Simulation summary

r2SCAN predicts that yttrium nickel borocarbide [I4/mmm] has an electronic density of states near the Fermi level (within about 0.2 eV) of 0.458 states/eV per atom.
As measured, undoped B6P (boron carbide type, R-3m) has a band gap of 3.3 eV (300 K, indirect, E perpendicular to c, optical absorption). PBE0 predicts that Se replacing P in boron subphosphide [R3̄m] (on 1 of 4 sublattice sites) (remark: doubtful: a missing or small moment may come from starting with too little spin, or none) has a theoretical maximum gap around the Fermi energy of 2.108 eV, a theoretical E_LUMO − E_HOMO of 0.000 eV, a total spin moment per cell of 0.000 Bohr magnetons and a highest spin moment of any atom of 0.000 Bohr magnetons.
r2SCAN gives a neutral As self-interstitial in Ga₃In₂As₅ [P1] (30 atoms per supercell) (remark: doubtful) a total spin moment per cell of 1 Bohr magnetons and a highest spin moment of any atom of 0.295 Bohr magnetons.
LDA gives the (110) surface plane of Cd₂SSe [P4/mmm] (thickness t = 8.2 Å) an electronic density of states near the Fermi level (within about 0.2 eV) of 0.151 states/eV per atom.
HSEsol predicts that Zn replacing Ga in AlGaSc₂O₆ [R3] (on 1 of 4 sublattice sites) has a theoretical maximum gap around the Fermi energy of 5.404 eV, a theoretical E_LUMO − E_HOMO of 0.000 eV, a total spin moment per cell of 1 Bohr magnetons and a highest spin moment of any atom of 0.154 Bohr magnetons.
PBE gives the (112̄0) surface plane of Mo₃NbTa [R3m] (thickness t = 6.8 Å) an E_surf of 2.78 J/m2.
r2SCAN predicts that Hg replacing Mg in Al₅Mg₂ [I4/mmm] (on 1 of 10 sublattice sites) (remark: doubtful: it includes the strain energy of another functional's geometry) has a substitution energy of 0.24 eV.
LDA gives LiO4I [I41/a] a hole effective mass mh* harmonically averaged over directions of 3.080 mₑ.
r2SCANh predicts that GaInCdSe₄ [I4̄] has a theoretical maximum gap around the Fermi energy of 2.133 eV and a theoretical E_LUMO − E_HOMO of 2.133 eV.
r2SCAN+D3(BJ) predicts that a 2D slab of Mo₂S₃Se [Pm] (1-layer-thick film) (remark: doubtful) has an ionization potential (IP) of 6.19 eV.
Experimentally, SiO2 (P3121) has a = 4.91, c = 5.4 Å (α-quartz). PBEsol predicts that low quartz (silica) has a lattice parameter a of 4.950 Å and a lattice constant c of 5.442 Å.
PBE predicts that NiIn4 [Ccce] has a min. optical phonon freq. at Γ (imag. as negative) of 12.39 cm-1.
PBEsol predicts that the (010) surface plane of monoclinic sodium hydroxide (thickness t = 5.1 Å) has an electron affinity χ of 1.72 eV.
PBE predicts that the (110) surface plane of TiHfGe₂Si₂ [F222] (thickness t = 4.4 Å) has a work function of 4.39 eV.
LDA predicts that Sn substituting for Ga in GaP [I-4m2] (under +2.4% of biaxial strain in the (001) plane, 1 in 16) (remark: doubtful: it includes the strain energy of another functional's geometry) has a substitution energy of 1.73 eV.
PBEsol gives VAl [P6̄m2] a theoretical E_gap of 0.00 eV.
HSE06@PBE gives Zn₃HgTe₂Se₂ [Cm] a theoretical E_gap of 1.02 eV.
r2SCAN predicts that Zn₂SiGeAs₄ [I4̄] has a compression modulus of 73 GPa.
TPSS gives HgCdCs₂Cl₆ [Fm3̄m] a V/N of 30.7 A^3/atom.
PBEsol gives TiZrBa₂O₆ [Fm3̄m] (remark: doubtful) a hole effective mass mh* harmonically averaged over directions of 1.189 mₑ.
HSE06 predicts that BiSbSe3 [R3m] (remark: doubtful: the step to a band edge, which was taken from another method's bands, may not hold here) has a theoretical E_gap of 0.22 eV.
TPSS gives a neutral missing Al atom (site 2 of 5) in Al₅GaN₆ [Cm] (36 atoms per supercell) a total spin moment per cell of 3 Bohr magnetons and a highest spin moment of any atom of 0.473 Bohr magnetons.
PET-OMat-S+D3(BJ) (machine-learned potential) predicts that GaAlSc₂Y₂N₆ [C2] has a formation enthalpy of -1.47 eV/atom.
PBE predicts that TlCsIBr₂ [P4/mmm] has a V/N of 43.4 A^3/atom.